Simulation summary

When SnSeS [P3m1] is calculated with r2SCAN+rVV10, the monolayer thickness excluding van der Waals radii is 3.04 Å, the relaxation strain of the exfoliated layer is -0.2 %, the d_interlayer (bulk) is 6.10 Å and the minimum interlayer atom–atom distance is 3.74 Å.
We ran r2SCAN+U+rVV10 on Cr₃O₈ [P1̄, No. 2] and found that its monolayer thickness excluding van der Waals radii is 2.22 Å, its d_interlayer (bulk) is 4.55 Å and its minimum interlayer atom–atom distance is 2.76 Å.